First-principles data

Y₄Co₁₉Ir (Cmmm, no. 65) by DFT-r2SCAN → computed Eg 0.00 eV